DFT results

[DFT-PBEsol] TaPbSe₂ (No. 187): density of states within about 0.2 eV of the Fermi level = 0.408 states/eV per atom, mean Fermi velocity = 5.172 10⁵ m/s